Calculated properties

crystal  space group  functional  average distance from Au to its 8 nearest neighbors [Å]  average distance from Pt to its 8 nearest neighbors [Å]
Au2 Ga3 Pt1  C2, monoclinic  PBEsol  2.750  2.697